Calculated properties

According to DFT-PBEsol, LiCoBr4 [I-4, #82] has a D(E) averaged from about 0.4 eV below to about 0.4 eV above EF of 0.501 states/eV per atom, a Hill-averaged shear modulus GH of 3.75 GPa, a Young's modulus (Voigt–Reuss–Hill average) of 9.68 GPa, a highest zone-center phonon frequency of the computed cell of 314.1 cm^-1, a largest atomic spin magnetic moment of 2.538 μB and a ν_VRH of 0.291.
At the DFT-r2SCAN level, Co2SiGe3 [Pn-3m] shows a D(E) averaged from about 0.4 eV below to about 0.4 eV above EF of 0.427 states/eV per atom, a highest zone-center phonon frequency of the computed cell of 285.9 cm^-1 and an enthalpy of mixing ΔH_mix from the Fm-3m end members CoSi2 and CoGe2 of 35.80 meV/atom.
At the vdW-DF3-opt2 level, ordered PtAl0.25Ga0.75 [Im-3m, #229] shows a D(E) averaged from about 0.4 eV below to about 0.4 eV above EF of 0.417 states/eV per atom and a highest zone-center phonon frequency of the computed cell of 225.1 cm^-1.
According to DFT-HSE06, BaMn2PbGe [Cmcm, #63] (remark: not the ground state) has a D(E) averaged from about 0.4 eV below to about 0.4 eV above EF of 0.342 states/eV per atom, a near-EF spin polarization of -17.69 % and a largest atomic spin magnetic moment of 4.428 μB.
According to DFT-PBEsol, WRu3Ga2 [P4/mmm] has a D(E) averaged from about 0.4 eV below to about 0.4 eV above EF of 0.581 states/eV per atom and a highest zone-center phonon frequency of the computed cell of 258.0 cm^-1.
At the DFT-PBEsol level, Cu2GeSeTe2 [Cm, #8] shows a D(E) averaged from about 0.4 eV below to about 0.4 eV above EF of 0.281 states/eV per atom.
According to N12, Sc2TiIn3 [P4/mmm, #123] has a D(E) averaged from about 0.4 eV below to about 0.4 eV above EF of 0.945 states/eV per atom and a largest atomic spin magnetic moment of 0.000 μB.
According to DFT-PBEsol, PdAu4In [P-1, #2] has a D(E) averaged from about 0.4 eV below to about 0.4 eV above EF of 0.324 states/eV per atom.
At the DFT-HSE06 level, LuTi2Al3Ga [Fmm2, #42] shows a D(E) averaged from about 0.4 eV below to about 0.4 eV above EF of 0.609 states/eV per atom, a highest zone-center phonon frequency of the computed cell of 379.5 cm^-1 and an enthalpy of mixing ΔH_mix from the I4/mmm end members LuTi2Ga4 and LuTi2Al4 of -2.564 meV/atom.
According to DFT (LDA), NbMo3S4Se2Te2 [P3m1, #156] has a D(E) averaged from about 0.4 eV below to about 0.4 eV above EF of 0.392 states/eV per atom.
At the DFT (LDA) level, CuCd2 [Fm-3m, #225] shows a D(E) averaged from about 0.4 eV below to about 0.4 eV above EF of 0.380 states/eV per atom.
According to DFT-HSE06, ordered Sr1.75Ca0.25P [R3m, #160] has a D(E) averaged from about 0.4 eV below to about 0.4 eV above EF of 0.388 states/eV per atom.